Task: estimate the ωB97M-V//ωB97X-D3(BJ) result for the gas-phase dissociative electron attachment e⁻ + SnCl3(SMe) → SnCl2(SMe)⁻ + Cl (remark: not checked against measurements).
Answer: thermodynamic threshold energy at 0 K -0.04 eV

Q: What does ωB97M-V/SMD//B3LYP-D4 give for the sixth transition state in the aqueous cleavage of the Si-N bond of Si(NH2)3-N(CH3)SiH3 (a cluster model of SiCN) by acid hydrolysis with H3O⁺ (3 further explicit waters, etchant at 1 mol/L, associative path; at this point: H transfer)?
A: The Si-N Wiberg bond order (bond to the leaving group) is 0.44, the central Si atomic charge (IAO) is 1.72 e and the IAO charge on the leaving N is -0.78 e.

Q: What does RPBE on r²SCAN+rVV10 geometries give for a shorted capacitor of polar (Pca21) Hf0.5Zr0.5O2 (001) between Mo(110) electrodes (8 cation planes thick, ordered alloy, bcc Mo strained to fit the film, abrupt single-domain model, polarization counted from cubic fluorite, with 1/2 O removed for each outermost cation at its top interface) (remark: not checked against measurements)?
A: The interface-averaged electron Schottky barrier in the up-polarized state minus that in the down-polarized state is -0.17 eV and the up-polarity energy with respect to down polarity is 0.19 J m-2.

Task: estimate the harmonic transition-state theory on rev-vdW-DF2 result for the reaction SiH4* + Cl* → SiH3* + HCl* on Si-terminated NiSi2(111) (remark: this method missed its lab check on barriers; only an estimate, as no saddle converged).
Answer: log10 of the forward reaction rate per site in s⁻¹ at unit coverages and 200 °C -1.6, log10 of the forward reaction rate per site in s⁻¹ at unit coverages and 300 °C 0.7, log10 of the forward reaction rate per site in s⁻¹ at unit coverages and 400 °C 2.2 and lg(k_rev/s⁻¹) at 300 °C, site-normalised, unit coverages 6.0